Computed values

compound; space group; system; method; remark; result
NH2/NH-terminated β-Si3N4(0001) (6.0 NH2 nm⁻², 6.0 NH nm⁻²); -; "band of the rock of CH3 bonded to N (mixed with the rock of CH3 bonded to C; the higher in wavenumber of 2 such; 3 modes per cell) at the reacting site after the step N-H* + Hf(NEtMe)4 → N-Hf(NEtMe)3* + HNEtMe, in-plane cell area of 1.5 nm²"; rev-vdW-DF2; "such values missed their lab check in r2SCAN+rVV10; the product may have lower forms"; intensity-weighted centroid of the harmonic frequencies 1193 cm⁻¹
quartz (SiO2); P3_221; Cu_i-C_Si pair, charge +1, C2 symmetry, local vibrational mode: the highest of 4; HSE06 at r2SCAN's lattice; "its lab check passed, but had no case like this; the structure may be metastable in r2SCAN; may lie within the host's longitudinal optical band"; harmonic vibrational frequency 1271 cm⁻¹